Calculated properties

At the PBEsol (partly with r²SCAN force constants) + T-matrix and Boltzmann transport level, a Ta atom occupying a Si lattice site (TaSi) in 3C-silicon carbide (F-43m) (defect charge +1, concentration 1e20 cm⁻³, carrier-phonon scattering not included) (remark: the same calculation in r2SCAN missed its lab check on dopants that give free carriers; the defect's scattering is probably a little low; from a small supercell, whose images affect the defect strongly) shows an average rate of phonon scattering by defects at 2 THz of 4.6 ns⁻¹, an average rate of phonon scattering by defects at 3 THz of 93 ns⁻¹, an average rate of phonon scattering by defects at 4 THz of 750 ns⁻¹, an average rate of phonon scattering by defects at 6 THz of 100 ns⁻¹, an average rate of phonon scattering by defects at 8 THz of 90 ns⁻¹ and an average rate of phonon scattering by defects at 12 THz of 79 ns⁻¹.